Relaxed structures from a DFT study of these cases:
- P on Si's site with added H near the interface of nitrided SiO2 on the polar faces of 4H-SiC
- P on Si's site near the interface of nitrided SiO2 on the polar faces of 4H-SiC

They can include metastable forms and reference structures, such as a clean host or a free molecule. Learned potentials proposed many of the starting structures, and made any amorphous part.

A periodic cell (C83H4N13O62PSi121), relaxed in r2SCAN:
284
Lattice="11.0972 0 0 -0.4268 11.089 0 -0.4669 -0.38 26.8402" pbc="T T T"
C 7.987 0.703 0.535
C 2.026 2.059 0.713
C 6.341 6.517 0.748
C 3.287 7.287 0.687
C 0.21 7.95 0.677
C 10.131 2.94 0.79
N 5.006 1.38 0.913
C 1.217 5.059 0.857
N 8.376 8.788 0.876
N 5.406 9.568 0.856
N 2.451 10.252 0.934
N 10.545 10.973 0.889
N 7.095 3.611 0.96
N 4.194 4.287 0.964
N 9.252 5.826 0.995
Si 7.105 10.009 1.244
Si 9.73 1.137 1.301
Si 6.682 1.906 1.341
Si 5.028 7.855 1.272
Si 1.996 8.552 1.322
Si 10.047 9.29 1.286
Si 1.577 0.325 1.356
Si 3.759 2.591 1.355
Si 0.765 3.334 1.419
Si 8.777 4.138 1.421
Si 5.843 4.779 1.428
Si 2.945 5.516 1.421
Si 8.05 7.078 1.394
Si 4.14 10.76 1.352
Si -0.156 6.252 1.458
C 1.579 0.381 3.242
C 9.684 1.137 3.204
C 6.711 1.861 3.231
C 4.995 7.776 3.188
C 1.994 8.499 3.219
C 10.127 9.242 3.199
C 7.13 10.032 3.173
C 4.144 10.737 3.239
C 3.714 2.595 3.25
C 0.746 3.337 3.284
C 8.832 4.092 3.287
C 5.856 4.832 3.293
C 2.884 5.566 3.287
C -0.118 6.291 3.307
C 7.981 7.06 3.268
Si 6.701 8.301 3.849
Si 8.839 10.49 3.834
Si 6.279 0.145 3.866
Si 3.289 0.873 3.882
Si 0.301 1.608 3.875
Si 8.407 2.358 3.878
Si 5.428 3.094 3.89
Si 2.455 3.832 3.905
Si 10.547 4.564 3.912
Si 7.557 5.332 3.912
Si 4.585 6.067 3.897
Si 1.593 6.789 3.898
Si 9.691 7.542 3.895
Si 3.712 9.009 3.853
Si 0.723 9.741 3.863
C 8.837 10.486 5.741
C 6.28 0.145 5.766
C 3.293 0.879 5.775
C 0.301 1.613 5.765
C 8.411 2.359 5.77
C 5.433 3.1 5.779
C 2.448 3.839 5.787
C 10.548 4.573 5.789
C 7.557 5.33 5.793
C 4.581 6.069 5.785
C 1.589 6.795 5.787
C 9.689 7.541 5.781
C 6.697 8.288 5.758
C 3.714 9.009 5.761
C 0.729 9.74 5.76
Si 1.583 0.376 6.384
Si 9.688 1.118 6.377
Si 6.708 1.867 6.404
Si 3.729 2.606 6.401
Si 0.735 3.341 6.396
Si 8.833 4.091 6.396
Si 5.853 4.831 6.414
Si 2.877 5.568 6.405
Si -0.128 6.308 6.397
Si 7.979 7.055 6.406
Si 4.997 7.791 6.407
Si 2.01 8.518 6.407
Si 10.118 9.263 6.396
Si 7.13 10.006 6.392
Si 4.147 10.736 6.395
C 1.587 0.373 8.263
C 9.687 1.118 8.253
C 6.707 1.873 8.297
C 3.736 2.612 8.279
C 0.735 3.346 8.276
C 8.827 4.098 8.271
C 5.848 4.832 8.306
C 2.878 5.569 8.285
C -0.133 6.314 8.272
C 7.981 7.052 8.3
C 4.996 7.787 8.301
C 2.01 8.518 8.304
C 10.119 9.268 8.288
C 7.128 10.005 8.287
C 4.149 10.737 8.288
Si -0.122 -0.091 8.908
Si 7.988 0.639 8.921
Si 4.998 1.375 8.928
Si 2.035 2.09 8.875
Si 10.094 2.848 8.856
Si 7.131 3.603 8.928
Si 4.143 4.336 8.943
Si 1.164 5.103 8.882
Si 9.268 5.815 8.923
Si 6.274 6.558 8.942
Si 3.292 7.286 8.946
Si 0.294 8.027 8.93
Si 8.41 8.78 8.925
Si 5.424 9.505 8.937
Si 2.443 10.246 8.926
C 2.041 2.073 10.729
C 10.085 2.851 10.71
C 1.164 5.114 10.748
C -0.131 -0.072 10.8
C 7.986 0.646 10.824
C 4.993 1.378 10.83
C 7.136 3.61 10.827
C 9.27 5.814 10.832
C 6.277 6.559 10.847
C 0.278 8.013 10.832
C 8.414 8.788 10.811
C 5.423 9.496 10.845
C 2.459 10.241 10.822
C 4.143 4.338 10.858
C 3.283 7.281 10.85
Si 0.738 3.337 11.144
Si 9.707 1.158 11.421
Si 6.699 1.886 11.435
Si 8.865 4.077 11.431
Si 7.997 7.069 11.438
Si 10.135 9.298 11.44
Si 7.132 10.008 11.447
Si 1.584 0.357 11.468
Si 3.692 2.604 11.451
Si 5.861 4.835 11.476
Si 2.841 5.56 11.486
Si -0.12 6.288 11.477
Si 4.98 7.767 11.494
Si 1.974 8.527 11.457
Si 4.147 10.736 11.451
C 0.736 3.345 12.873
C 9.73 1.184 13.334
C 6.685 1.896 13.309
C 8.011 7.084 13.317
P 0.732 9.803 13.294
C 7.125 10.021 13.344
C 3.683 2.624 13.373
C 8.9 4.064 13.356
C 5.901 4.848 13.396
C 2.815 5.532 13.443
C -0.129 6.272 13.448
C 4.957 7.744 13.437
C 1.981 8.476 13.375
C 10.088 9.317 13.376
C 4.136 10.721 13.359
C 1.605 0.478 13.472
Si 6.265 0.171 13.944
Si 0.349 1.866 13.901
Si 8.406 2.372 13.929
Si 2.211 3.754 13.893
Si -0.376 4.4 13.899
Si 7.662 5.347 13.922
Si 3.345 0.904 14.014
Si 5.423 3.14 13.988
Si 9.695 7.596 13.999
Si 6.702 8.282 13.981
Si 3.678 9.007 13.975
Si 8.815 10.575 13.964
Si 4.546 5.977 14.066
Si 1.548 6.752 14.12
C 0.73 3.319 15.199
O 7.947 5.457 15.54
H 6.725 8.281 15.464
O 3.642 0.968 15.646
O 8.39 2.201 15.572
O 3.454 8.98 15.601
O 8.577 10.755 15.603
N 6.313 0.412 15.691
O 4.534 5.68 15.709
N 9.566 7.757 15.723
N 5.377 3.107 15.751
N 1.565 6.837 15.905
Si 7.931 0.762 16.205
Si 5.073 1.467 16.295
H 0.711 3.294 16.288
N 0.787 9.453 16.308
Si 8.997 6.288 16.446
Si 2.176 8.405 16.422
H 0.913 10.453 16.393
Si 4.997 4.489 16.738
O 10.351 5.381 16.706
Si 10.444 8.701 16.889
Si 0.587 6.196 17.228
O 6.103 5.158 17.729
O 7.923 0.861 17.786
O 3.894 3.903 17.823
O 8.223 6.735 17.762
O 4.945 1.514 17.914
O -0.058 7.549 17.877
O 2.748 8.191 17.908
O 9.604 9.569 17.966
Si 6.872 6.327 18.536
O 1.17 5.567 18.632
Si 3.99 2.559 18.742
O 5.967 7.663 18.706
O 0.324 0.512 18.766
O 2.531 1.884 18.901
Si 7.624 0.409 19.299
O 2.103 10.304 19.31
Si 9.979 10.431 19.278
Si 2.536 8.745 19.403
O 6.077 10.317 19.357
Si 1.761 0.626 19.52
Si 5.579 8.814 19.779
O 9.038 -0.103 19.863
O 7.433 5.787 19.945
Si 0.691 6.312 20.042
O 7.345 1.759 20.136
O 10.149 6.168 20.145
O 1.467 7.763 20.137
O 3.996 8.759 20.09
O 4.572 2.795 20.22
O -0.405 9.763 20.605
Si 8.797 5.503 20.772
O 8.903 3.876 20.898
O 1.462 0.785 21.116
O 6.302 8.408 21.159
Si 7.871 2.708 21.355
O 1.195 5.579 21.405
Si 5.087 2.61 21.739
Si 0.215 10.655 21.838
O 6.5 3.39 21.909
O 5.411 1.068 22.146
O 8.562 6.148 22.226
O 7.643 10.385 22.176
O 8.593 1.821 22.505
Si 6.633 9.184 22.523
O 3.938 3.11 22.743
O 10.548 0.111 22.761
O 1.25 9.886 22.817
Si 8.981 0.329 23.004
Si 1.283 5.758 23.005
O 5.318 9.802 23.22
O 2.338 6.904 23.432
Si 5.279 0.224 23.521
Si 7.723 6.595 23.51
O 7.327 8.149 23.507
O 1.807 4.363 23.604
O 6.394 5.684 23.662
O -0.113 6.129 23.72
O 3.721 0.198 23.874
Si 3.172 3.647 24.051
Si 2.035 10.338 24.17
O 8.643 0.009 24.573
O 4.583 7.3 24.671
O 6.15 0.852 24.756
O 4.203 4.657 24.778
Si 5.292 5.846 24.822
O 8.628 6.503 24.824
Si 2.987 7.502 24.779
O 2.568 9.036 24.936
O 1.505 0.114 25.134
O 2.656 2.506 25.073
Si 10.127 6.041 25.092
O -0.053 2.143 25.201
O 8.271 2.366 25.338
Si 7.607 0.861 25.504
O 10 4.457 25.451
Si 1.421 1.638 25.682
Si 9.738 2.903 25.813
O 2.532 6.679 26.111
O -0.284 7.143 26.107
O 6.127 5.863 26.198
H 0.798 4.684 26.608

A periodic cell (C83H4N13O62PSi121), relaxed in r2SCAN:
284
Lattice="11.0972 0 0 -0.4268 11.089 0 -0.4669 -0.38 26.8402" pbc="T T T"
C 7.991 0.719 0.556
C 2.035 2.075 0.718
C 6.345 6.525 0.746
C 3.292 7.297 0.682
C 0.212 7.957 0.674
C 10.137 2.954 0.806
N 5.011 1.392 0.934
C 1.223 5.069 0.872
N 8.379 8.799 0.891
N 5.411 9.58 0.872
N 2.456 10.264 0.947
N 10.549 10.984 0.905
N 7.101 3.62 0.982
N 4.2 4.297 0.979
N 9.254 5.833 1.01
Si 9.735 1.15 1.315
Si 5.032 7.863 1.274
Si 1.999 8.561 1.322
Si 10.052 9.3 1.294
Si 7.109 10.022 1.258
Si 1.583 0.34 1.363
Si 6.687 1.916 1.362
Si 3.763 2.602 1.369
Si 0.771 3.345 1.434
Si 8.784 4.147 1.439
Si 5.848 4.79 1.44
Si 2.951 5.527 1.429
Si 8.053 7.086 1.402
Si 4.145 10.771 1.366
Si -0.153 6.26 1.463
C 9.69 1.148 3.223
C 4.999 7.783 3.198
C 1.998 8.507 3.228
C 10.132 9.25 3.214
C 7.135 10.041 3.191
C 1.583 0.393 3.256
C 6.715 1.871 3.254
C 3.717 2.605 3.268
C 0.752 3.346 3.303
C 8.838 4.1 3.309
C 5.862 4.841 3.311
C 2.888 5.575 3.301
C -0.114 6.298 3.319
C 7.985 7.067 3.282
C 4.148 10.747 3.255
Si 8.844 10.501 3.85
Si 6.283 0.153 3.882
Si 3.292 0.883 3.897
Si 0.305 1.618 3.894
Si 8.413 2.366 3.9
Si 5.429 3.102 3.909
Si 2.458 3.842 3.924
Si 10.553 4.573 3.932
Si 7.563 5.339 3.93
Si 4.587 6.074 3.912
Si 1.596 6.797 3.91
Si 9.697 7.548 3.909
Si 6.705 8.308 3.859
Si 3.716 9.018 3.861
Si 0.729 9.752 3.873
C 6.284 0.152 5.785
C 3.295 0.887 5.794
C 0.304 1.622 5.79
C 8.417 2.365 5.797
C 5.432 3.106 5.802
C 2.449 3.846 5.812
C 10.555 4.579 5.816
C 7.565 5.333 5.816
C 4.582 6.073 5.805
C 1.593 6.801 5.804
C 9.697 7.545 5.801
C 6.702 8.293 5.771
C 3.719 9.017 5.771
C 0.734 9.753 5.776
C 8.844 10.497 5.762
Si 1.587 0.39 6.406
Si 9.695 1.129 6.409
Si 6.71 1.875 6.423
Si 3.726 2.611 6.427
Si 0.74 3.346 6.429
Si 8.843 4.093 6.426
Si 5.857 4.835 6.43
Si 2.875 5.573 6.432
Si -0.118 6.31 6.425
Si 7.986 7.061 6.422
Si 5.001 7.796 6.415
Si 2.015 8.527 6.414
Si 10.124 9.271 6.407
Si 7.135 10.01 6.404
Si 4.15 10.744 6.409
C 1.59 0.391 8.295
C 9.695 1.129 8.299
C 6.708 1.882 8.316
C 3.724 2.616 8.314
C 0.739 3.346 8.318
C 8.842 4.096 8.308
C 5.856 4.833 8.321
C 2.871 5.569 8.322
C -0.119 6.31 8.312
C 7.988 7.057 8.318
C 4.999 7.792 8.307
C 2.013 8.528 8.309
C 10.125 9.273 8.3
C 7.134 10.008 8.299
C 4.151 10.747 8.307
Si -0.113 -0.093 8.929
Si 7.984 0.644 8.933
Si 2.024 2.107 8.94
Si 10.115 2.859 8.926
Si 1.161 5.079 8.948
Si 9.273 5.817 8.949
Si 6.277 6.561 8.947
Si 3.293 7.295 8.948
Si 0.301 8.034 8.937
Si 8.419 8.786 8.936
Si 5.426 9.51 8.94
Si 2.442 10.254 8.932
Si 4.998 1.39 8.95
Si 7.144 3.609 8.956
Si 4.152 4.337 8.96
C -0.108 -0.089 10.832
C 7.976 0.646 10.822
C 2.027 2.093 10.835
C 10.112 2.854 10.804
C 1.158 5.07 10.841
C 9.277 5.819 10.85
C 6.277 6.562 10.842
C 0.292 8.033 10.839
C 8.423 8.795 10.837
C 5.419 9.502 10.842
C 2.444 10.249 10.83
C 4.99 1.401 10.851
C 7.157 3.62 10.857
C 4.156 4.341 10.86
C 3.282 7.292 10.851
Si 9.687 1.138 11.43
Si 0.729 3.318 11.403
Si 7.992 7.063 11.442
Si 1.995 8.529 11.435
Si 10.132 9.289 11.45
Si 4.153 10.756 11.449
Si 1.601 0.374 11.474
Si 6.705 1.897 11.455
Si 3.701 2.634 11.515
Si 8.881 4.095 11.503
Si 5.869 4.838 11.491
Si 2.863 5.558 11.484
Si -0.117 6.301 11.498
Si 4.988 7.771 11.489
Si 7.122 10.013 11.453
C 0.725 3.253 13.219
C 9.675 1.131 13.297
C 6.7 1.913 13.323
C 7.999 7.085 13.299
C 1.96 8.561 13.325
C 7.113 10.011 13.34
C 4.151 10.758 13.332
C 3.671 2.659 13.439
C 8.925 4.102 13.449
C 5.897 4.853 13.396
C 2.855 5.564 13.36
C -0.105 6.32 13.409
C 4.961 7.753 13.411
C 10.167 9.328 13.39
C 1.598 0.305 13.456
Si 6.269 0.188 13.948
Si 0.272 1.596 13.944
Si 3.705 9.043 13.917
Si 3.338 0.906 14.018
Si 8.422 2.383 13.952
Si 5.43 3.147 14.02
Si 7.636 5.365 13.958
Si 1.616 6.789 14.028
Si 9.682 7.583 13.962
Si 6.694 8.281 13.978
P 0.734 9.706 14.026
Si 8.787 10.548 13.963
Si 2.245 3.91 14.08
Si -0.334 4.535 14.075
Si 4.548 5.991 14.055
H 0.235 1.587 15.421
H 6.693 8.284 15.456
O 3.497 9.058 15.522
O 3.623 0.967 15.64
O 8.41 2.181 15.585
C 0.973 4.37 15.599
O 7.793 5.564 15.57
O 8.544 10.73 15.592
N 6.296 0.418 15.69
O 4.53 5.664 15.686
N 1.777 6.88 15.73
N 9.464 7.809 15.651
N 0.744 9.438 15.685
N 5.387 3.105 15.778
H 0.705 3.428 16.088
Si 7.918 0.75 16.208
Si 5.047 1.464 16.306
Si 2.18 8.444 16.269
Si 8.865 6.4 16.473
Si -0.533 8.661 16.668
Si 4.989 4.499 16.75
O 10.13 5.462 16.779
Si 0.709 5.876 16.873
O 0.23 7.512 17.479
O 6.077 5.194 17.737
O 8.05 6.972 17.724
O 7.894 0.844 17.784
O 3.895 3.913 17.837
O 2.681 8.534 17.775
O 4.864 1.494 17.915
O 9.99 9.587 17.853
O 1.16 5.517 18.485
Si 6.786 6.401 18.544
Si 3.943 2.566 18.75
O 5.78 7.649 18.773
O 0.143 0.688 18.928
O 2.448 1.985 18.941
Si 10.004 10.393 19.245
Si 7.592 0.291 19.267
Si 2.395 8.871 19.313
O 5.916 10.341 19.308
O 1.931 10.423 19.312
Si 1.637 0.76 19.574
O 8.483 10.57 19.678
Si 0.669 6.303 19.845
Si 5.411 8.859 19.786
O 7.424 5.826 19.904
O 1.35 7.803 19.931
O 10.123 6.162 19.998
O 3.824 8.839 20.067
O 7.479 1.626 20.163
O 4.581 2.738 20.217
O -0.407 9.806 20.628
Si 8.806 5.493 20.681
O 8.909 3.861 20.793
O 1.422 0.867 21.192
O 6.142 8.505 21.174
Si 7.93 2.677 21.317
O 1.172 5.682 21.295
Si 5.125 2.571 21.725
O 6.543 3.35 21.841
Si 0.208 10.687 21.864
O 5.452 1.036 22.163
O 8.596 6.086 22.169
O 7.625 10.437 22.157
O 8.659 1.857 22.517
Si 6.626 9.224 22.518
O 10.538 0.079 22.819
O 4.009 3.08 22.757
O 1.265 9.914 22.819
Si 1.3 5.792 22.897
Si 8.976 0.347 23.019
O 1.857 4.38 23.44
Si 7.76 6.583 23.44
O 2.352 6.921 23.402
O 7.394 8.143 23.391
O 5.384 9.825 23.354
Si 5.299 0.245 23.569
O 6.412 5.703 23.646
O -0.071 6.118 23.697
O 3.737 0.212 23.896
Si 3.184 3.673 24
Si 2.046 10.353 24.175
O 8.602 0.027 24.581
O 4.199 4.69 24.747
O 4.59 7.316 24.667
O 6.131 0.928 24.804
Si 5.306 5.865 24.805
O 8.66 6.509 24.763
Si 2.988 7.506 24.761
O 2.563 9.039 24.937
O 1.526 0.138 25.146
O 2.625 2.57 25.051
Si 10.157 6.053 25.059
O -0.058 2.149 25.214
O 8.276 2.392 25.36
Si 7.597 0.896 25.524
O 10.02 4.477 25.464
Si 1.429 1.666 25.678
Si 9.745 2.925 25.825
O 2.539 6.687 26.106
O -0.284 7.154 26.101
O 6.127 5.866 26.196
H 0.801 4.693 26.622

A periodic cell (C83H4N13O62PSi121, charge +1, net moment 1 μB), relaxed in r2SCAN:
284
Lattice="11.0972 0 0 -0.4268 11.089 0 -0.4669 -0.38 26.8402" pbc="T T T"
C 7.993 0.695 0.54
C 2.029 2.052 0.72
C 3.287 7.28 0.7
C 0.211 7.942 0.692
C 10.133 2.932 0.803
C 6.343 6.509 0.758
N 5.007 1.372 0.926
C 1.218 5.052 0.873
N 8.377 8.78 0.89
N 5.407 9.561 0.87
N 2.451 10.244 0.947
N 10.546 10.964 0.903
N 7.097 3.603 0.975
N 4.194 4.279 0.978
N 9.253 5.818 1.011
Si 9.732 1.129 1.31
Si 6.684 1.896 1.346
Si 5.029 7.847 1.28
Si 1.996 8.545 1.334
Si 10.048 9.283 1.297
Si 7.106 10.002 1.251
Si 1.579 0.318 1.364
Si 3.759 2.582 1.363
Si 0.767 3.325 1.43
Si 8.779 4.129 1.431
Si 5.844 4.771 1.437
Si 2.946 5.508 1.432
Si 8.051 7.07 1.404
Si 4.141 10.752 1.361
Si -0.155 6.244 1.47
C 9.684 1.128 3.217
C 6.711 1.851 3.243
C 4.993 7.768 3.201
C 1.993 8.492 3.234
C 10.126 9.234 3.214
C 7.129 10.024 3.187
C 1.578 0.373 3.256
C 3.713 2.587 3.263
C 0.746 3.329 3.299
C 8.832 4.083 3.302
C 5.856 4.823 3.306
C 2.883 5.558 3.302
C -0.119 6.282 3.323
C 7.98 7.052 3.282
C 4.142 10.729 3.252
Si 8.837 10.482 3.844
Si 6.277 0.136 3.875
Si 3.287 0.865 3.891
Si 0.3 1.6 3.885
Si 8.406 2.348 3.887
Si 5.427 3.084 3.897
Si 2.454 3.824 3.915
Si 10.547 4.556 3.923
Si 7.557 5.323 3.92
Si 4.583 6.058 3.906
Si 1.591 6.782 3.909
Si 9.69 7.533 3.905
Si 6.698 8.293 3.858
Si 3.711 9.002 3.862
Si 0.722 9.734 3.873
C 6.274 0.135 5.782
C 3.289 0.871 5.79
C 0.298 1.604 5.782
C 8.409 2.348 5.786
C 5.43 3.089 5.791
C 2.446 3.832 5.804
C 10.547 4.566 5.807
C 7.555 5.32 5.805
C 4.578 6.06 5.798
C 1.586 6.787 5.804
C 9.687 7.533 5.795
C 6.692 8.278 5.773
C 3.709 9.001 5.776
C 0.725 9.733 5.776
C 8.834 10.476 5.757
Si 1.58 0.368 6.393
Si 9.686 1.107 6.388
Si 6.704 1.856 6.412
Si 3.726 2.597 6.41
Si 0.733 3.332 6.406
Si 8.83 4.081 6.404
Si 5.849 4.82 6.418
Si 2.874 5.561 6.416
Si -0.13 6.301 6.408
Si 7.976 7.046 6.412
Si 4.991 7.781 6.415
Si 2.006 8.511 6.415
Si 10.115 9.254 6.404
Si 7.125 9.995 6.399
Si 4.14 10.727 6.407
C 1.581 0.365 8.282
C 9.684 1.105 8.274
C 6.701 1.861 8.31
C 3.729 2.603 8.297
C 0.732 3.337 8.295
C 8.824 4.088 8.283
C 5.842 4.819 8.313
C 2.873 5.564 8.306
C -0.135 6.308 8.293
C 7.977 7.042 8.312
C 4.985 7.777 8.318
C 2.002 8.513 8.322
C 10.116 9.257 8.308
C 7.122 9.994 8.301
C 4.136 10.727 8.313
Si -0.123 -0.104 8.919
Si 7.981 0.628 8.929
Si 4.992 1.366 8.939
Si 2.03 2.082 8.883
Si 10.089 2.838 8.866
Si 7.126 3.592 8.933
Si 4.139 4.328 8.95
Si 1.159 5.094 8.894
Si 9.265 5.804 8.93
Si 6.267 6.543 8.938
Si 0.293 8.02 8.944
Si 8.405 8.77 8.928
Si 5.416 9.496 8.942
Si 2.429 10.235 8.945
Si 3.278 7.284 8.961
C 10.08 2.836 10.723
C -0.118 -0.096 10.833
C 7.981 0.634 10.834
C 4.984 1.366 10.846
C 2.036 2.073 10.754
C 7.131 3.598 10.834
C 1.159 5.106 10.764
C 9.27 5.802 10.841
C 6.268 6.543 10.836
C 8.405 8.777 10.829
C 5.408 9.486 10.85
C 4.136 4.332 10.869
C 3.262 7.284 10.891
C 0.282 8.018 10.87
C 2.42 10.234 10.871
Si 0.722 3.336 11.161
Si 9.698 1.145 11.434
Si 6.694 1.875 11.444
Si 8.858 4.064 11.439
Si 7.982 7.045 11.429
Si 10.107 9.276 11.429
Si 1.582 0.398 11.461
Si 3.696 2.602 11.467
Si 5.858 4.823 11.479
Si 2.834 5.547 11.502
Si -0.122 6.275 11.494
Si 4.983 7.752 11.485
Si 1.973 8.52 11.504
Si 7.113 10.001 11.45
Si 4.138 10.725 11.47
C 0.727 3.324 12.891
C 9.714 1.171 13.343
C 6.676 1.886 13.316
C 7.993 7.064 13.297
C 7.109 10.005 13.341
C 3.664 2.606 13.387
C 8.894 4.052 13.365
C 5.896 4.832 13.4
C 2.808 5.531 13.445
C 4.958 7.717 13.389
C 10.124 9.317 13.351
C 4.134 10.708 13.379
C 1.568 0.389 13.486
C -0.127 6.258 13.472
C 1.91 8.573 13.479
Si 0.326 1.847 13.918
Si 8.393 2.363 13.94
Si 2.197 3.747 13.913
Si -0.388 4.382 13.916
Si 7.655 5.332 13.93
Si 6.259 0.165 13.957
Si 3.339 0.88 14.025
Si 5.414 3.128 14.001
Si 9.67 7.57 13.951
Si 6.687 8.262 13.97
Si 3.722 8.983 13.987
P 0.621 9.81 14.014
Si 8.785 10.569 13.961
Si 4.547 5.964 14.061
Si 1.555 6.756 14.145
C 0.713 3.298 15.219
H 6.697 8.245 15.449
O 7.959 5.459 15.544
O 8.382 2.189 15.579
O 3.795 8.758 15.612
O 8.514 10.729 15.59
N 6.291 0.412 15.696
O 3.621 0.949 15.658
O 4.538 5.679 15.704
N 9.49 7.802 15.656
N 0.246 9.903 15.651
N 5.362 3.106 15.758
N 1.696 6.804 15.907
Si 7.906 0.757 16.217
H 0.882 10.5 16.175
Si 5.059 1.466 16.306
H 0.692 3.279 16.308
Si 8.964 6.351 16.44
Si 2.54 8.256 16.53
O 10.364 5.545 16.733
Si 10.352 8.859 16.691
Si 5 4.498 16.751
Si 0.613 6.357 17.207
O 6.106 5.2 17.72
O 8.191 6.823 17.744
O 0.14 7.869 17.651
O 7.911 0.865 17.792
O 3.912 3.907 17.842
O 4.968 1.516 17.92
O 9.592 9.642 17.882
O 3.032 7.945 18.035
Si 6.859 6.373 18.543
O 1.119 5.724 18.623
O 0.38 0.479 18.721
O 5.947 7.696 18.743
Si 4.014 2.558 18.758
O 2.57 1.851 18.882
O 2.153 10.233 19.124
Si 10.003 10.433 19.239
Si 7.652 0.434 19.321
Si 2.629 8.705 19.42
O 6.106 10.345 19.403
Si 1.83 0.553 19.454
O 9.08 -0.079 19.843
Si 5.611 8.847 19.84
O 7.45 5.815 19.927
O 7.395 1.796 20.142
O 10.142 6.264 20.143
Si 0.685 6.378 20.08
O 4.593 2.797 20.232
O 1.489 7.811 20.154
O 4.032 8.836 20.207
O -0.394 9.738 20.56
Si 8.803 5.559 20.779
O 8.927 3.934 20.91
O 1.571 0.671 21.057
O 6.377 8.412 21.184
Si 7.906 2.751 21.365
O 1.181 5.609 21.416
Si 5.114 2.62 21.753
Si 0.243 10.615 21.803
O 6.522 3.413 21.913
O 5.445 1.081 22.154
O 8.56 6.204 22.227
O 7.672 10.421 22.176
O 8.634 1.862 22.509
Si 6.682 9.21 22.545
O 10.584 0.144 22.694
O 3.961 3.112 22.755
O 1.237 9.849 22.826
Si 9.024 0.365 22.993
Si 1.289 5.761 23.022
O 5.343 9.806 23.212
O 2.347 6.903 23.45
Si 5.291 0.222 23.52
Si 7.731 6.628 23.528
O 1.819 4.357 23.589
O 7.371 8.192 23.551
O 6.393 5.727 23.662
O -0.108 6.125 23.737
O 3.726 0.184 23.847
Si 3.184 3.651 24.056
Si 2.036 10.331 24.164
O 8.687 0.04 24.564
O 4.586 7.314 24.707
O 6.163 0.837 24.763
O 4.208 4.67 24.781
Si 5.297 5.86 24.832
O 8.631 6.49 24.84
Si 2.988 7.507 24.799
O 2.568 9.039 24.951
O 1.515 0.119 25.126
O 2.663 2.512 25.08
Si 10.132 6.036 25.108
O -0.05 2.14 25.21
O 8.27 2.373 25.354
Si 7.624 0.859 25.501
O 10.01 4.454 25.472
Si 1.428 1.638 25.684
Si 9.742 2.9 25.824
O 2.525 6.678 26.126
O -0.283 7.139 26.123
O 6.134 5.855 26.209
H 0.799 4.677 26.623
